First-principles data

Formula & Space group & Case & Method & Result \\
\hline
Ni2 Si1 & Pnma & isolated [001] nanowire with a diameter of 0.64 nm, made, Ni$_{14}$Si$_7$ per period, 21 atoms in total & r2SCAN & fraction of bulk bonds broken in the ideal cut (bond cutoff 2.78 Å) 36 %; proportion of under-coordinated atoms in the unrelaxed, as-cut geometry 86 % \\
Co & P6$_3$/mmc & isolated [10$\bar{1}$0] nanowire with a diameter of 0.93 nm, made, 28-atom repeat unit & PBEsol & fraction of bulk bonds broken in the ideal cut (bond cutoff 2.92 Å) 25 %; proportion of under-coordinated atoms in the unrelaxed, as-cut geometry 71 % \\